Calculated properties

| Formula | Symmetry | Case | Theory | Remark | Substitutional energy [eV] |
|---|---|---|---|---|---|
| TiNiAl5 | R3m | substitutional Ta on the Ti site (TaTi), 1-in-4 replacement | LDA | doubtful: it includes the strain energy of another functional's geometry | 0.24 |
| MgAl2Se4 | P-42m | In substituting for Al, 1 in 8 | LDA | - | 0.85 |
| anti-rutile Ti2N | - | substitutional O on the N site (ON), 1-in-8 replacement | GGA-PBEsol | - | -1.39 |
| Lu2ScAlO6 | C2/m | substitutional Y on the Sc site (YSc), 1-in-4 replacement | SevenNet-l3i5 (machine-learned potential) | - | 0.95 |
| BaYP2O8 | P-3m1 | substitutional Cl on the O site (ClO) (1-fold site), 1-in-24 replacement | LDA | doubtful: it includes the strain energy of another functional's geometry | -0.72 |
| Cs2NaYbCl6 | Fm-3m | substitutional Sr on the Na site (SrNa), 1-in-4 replacement | HSE06 | - | -5.37 |
| chalcopyrite CdGeP2 | I-42d | substitutional As on the P site (AsP), 1-in-16 replacement | PBEsol+D3 | doubtful: it includes the strain energy of another functional's geometry | 0.12 |
| MoN | P3m1 | substitutional Bi on the Mo site (BiMo), 1-in-18 replacement | GAM | doubtful: it includes the strain energy of another functional's geometry | 3.63 |
| Cd2HgSe3 | Imm2 | substitutional Li on the Hg site (LiHg), 1-in-5 replacement | PBEsol+D3 | doubtful: it includes the strain energy of another functional's geometry | -1.03 |
| chalcopyrite CdSnP2 | I-42d | substitutional W on the Sn site (WSn), 1-in-8 replacement | HSE06 | - | 1.79 |
| stannite-type Cu2ZnGeTe4 | - | substitutional Pt on the Zn site (PtZn), 1-in-4 replacement | MACE-MPA-0+D3(BJ) (machine-learned potential) | - | 0.71 |
| Ca4Ni | R-3m | substitutional Co on the Ni site (CoNi), 1-in-7 replacement | BEEF-vdW | doubtful: it includes the strain energy of another functional's geometry | 0.99 |
| β′-MoO3 | - | substitutional Mn on the Mo site (MnMo) (4-fold site), 1-in-8 replacement | SCAN+rVV10 | doubtful: it includes the strain energy of another functional's geometry | 4.72 |
| Mg2ScNbO6 | R3 | substitutional Sn on the Nb site (SnNb), 1-in-4 replacement | r²SCAN | - | 6.45 |
| PbTe3 | P4/nmm | substitutional P on the Te site (PTe) (next to 6 Te), 1-in-24 replacement | mBEEF | doubtful: it includes the strain energy of another functional's geometry | 1.08 |
| BaAuZnIn | R3m | Hg substituting for In, 1 in 8 | PET-OMat-S (machine-learned potential) | - | -0.01 |